Simulation summary

r2SCAN run on AgFeMn2Se4 (space group I-42m) finished: calculated bandgap = 0.59 eV